r2SCAN+rVV10 predicts that body-centered cubic Na(111) on a rhombohedral PtTe(0001) substrate has a work of separation of 0.969 J m-2, a minimum distance across the interface d_min of 2.95 Å and a contact potential of -2.10 eV. r2SCAN+rVV10 gives body-centered cubic Ta(110) on a marcasite-type NiSb2(110) substrate a work of separation of 3.41 J m-2, a minimum distance across the interface d_min of 2.56 Å and a contact potential of 0.194 eV. r2SCAN+rVV10 gives trigonal HfS2(0001) on an orthorhombic SiSe2(010) substrate a work of separation of 0.201 J m-2, a minimum distance across the interface d_min of 3.56 Å and a potential step due to the interface dipole of 0.187 eV. r2SCAN+rVV10 gives α-CaF2(111) on an orthorhombic MgTi2O5(001) substrate a work of separation of 0.685 J m-2, a minimum distance across the interface d_min of 1.97 Å and a potential step due to the interface dipole of 0.373 eV. r2SCAN+rVV10 gives rhombohedral B(10-11) on a hexagonal WSe2(0001) substrate a work of separation of 0.657 J m-2, a minimum distance across the interface d_min of 2.17 Å and a potential step due to the interface dipole of 0.306 eV. r2SCAN+rVV10 gives face-centered cubic Pt(100) on a tetragonal Ba4Sb2O(001) substrate (remark: this method failed a lab check: work of separation) a work of separation of 2.08 J m-2. r2SCAN+rVV10 predicts that C49 ZrSi2(010) on a trigonal Ta2C(0001) substrate has a work of separation of 5.23 J m-2, a minimum distance across the interface d_min of 2.61 Å and a contact potential of -0.0328 eV. r2SCAN+rVV10 predicts that cubic Laves phase YRh2(100) on a rhombohedral Sb(0001) substrate has a work of separation of 2.39 J m-2, a minimum distance across the interface d_min of 2.54 Å and a contact potential of -0.562 eV. r2SCAN+rVV10 predicts that P21/c XeF4(10-2) on Fm-3m Li2S(110) has a work of separation of 4.57 J m-2, a minimum distance across the interface d_min of 1.69 Å and a potential step due to the interface dipole of 2.00 eV. r2SCAN+rVV10 predicts that P63/mmc NbSe2(0001) on Fm-3m Ir2P(111) has a work of separation of 1.53 J m-2, a minimum distance across the interface d_min of 2.48 Å and a contact potential of 0.664 eV. r2SCAN+rVV10 gives body-centered cubic Ta(110) on a monoclinic Ta2O5(100) substrate (remark: this method failed a lab check: work of separation) a work of separation of 2.49 J m-2. r2SCAN+rVV10 gives orthorhombic YGe3(010) on a B1 NdTe(100) substrate a work of separation of 1.61 J m-2, a minimum distance across the interface d_min of 2.95 Å and a contact potential of 1.73 eV. r2SCAN+rVV10 gives P63/mmc VP(10-10) on F-43m CdSe(100) (remark: this method failed a lab check: work of separation) a work of separation of 1.31 J m-2. r2SCAN+rVV10 gives monoclinic ZnSiO3(100) on a hexagonal WS2(0001) substrate a work of separation of 0.508 J m-2, a minimum distance across the interface d_min of 2.43 Å and a potential step due to the interface dipole of 1.28 eV. r2SCAN+rVV10 predicts that orthorhombic InGaN2(100) [wurtzite (11-20)] on a PbFCl-type LaSF(101) substrate, coincidence cell 2 has a work of separation of 1.57 J m-2, a minimum distance across the interface d_min of 2.06 Å and a potential step due to the interface dipole of 0.352 eV. r2SCAN+rVV10 gives Pnma SnS(100) on Fd-3m Ge(110), fit 2 a work of separation of 0.570 J m-2, a minimum distance across the interface d_min of 2.33 Å and a potential step due to the interface dipole of -0.616 eV. r2SCAN+rVV10 predicts that fcc Cu(100) on a cubic CaO(100) substrate (remark: this method failed a lab check: work of separation) has a work of separation of 0.797 J m-2. r2SCAN+rVV10 predicts that PbFCl-type LaSF(001) on a B1 MgO(100) substrate, coincidence cell 2 has a work of separation of 0.355 J m-2, a minimum distance across the interface d_min of 3.02 Å and a potential step due to the interface dipole of 0.287 eV. r2SCAN+rVV10 gives Pm-3m TmAu(110) on Pnma TiSi(001), fit 3 a work of separation of 2.36 J m-2, a minimum distance across the interface d_min of 2.52 Å and a contact potential of -0.409 eV. r2SCAN+rVV10 predicts that R-3m Sb(01-15) on Pnma CaSnO3(010) (remark: this method failed a lab check: work of separation) has a work of separation of 0.563 J m-2. r2SCAN+rVV10 gives P6/mmm VB2(10-11) on F-43m CdS(110) (remark: this method failed a lab check: work of separation) a work of separation of 1.17 J m-2. r2SCAN+rVV10 gives rhombohedral TlBiS2(0001) on a rhombohedral Sb2Te2Se(0001) substrate a work of separation of 0.257 J m-2, a minimum distance across the interface d_min of 3.58 Å and a potential step due to the interface dipole of -0.00844 eV. r2SCAN+rVV10 predicts that hexagonal Ru(10-10) on a 3R-CuCrO2(11-20) substrate (remark: this method failed a lab check: work of separation) has a work of separation of 2.62 J m-2. r2SCAN+rVV10 predicts that orthorhombic Al2TiO5(010) on a trigonal ZrS2(0001) substrate has a work of separation of 0.372 J m-2, a minimum distance across the interface d_min of 2.21 Å and a potential step due to the interface dipole of -0.278 eV.